Simulation summary

1. Be_Ru substitutional defect in amorphous Ru$_{72}$B$_{28}$, average over sites: RPBE on r²SCAN geometries (remark: the same calculation in r2SCAN missed its lab check; a learned potential made the glass; sites were chosen for an easy hop of the host's atom) ΔQ relative to Ru self-diffusion (ΔE$_{m}$ − E$_{b}$, vacancy mechanism, E$_{b}$ > 0 for attraction) -0.03 eV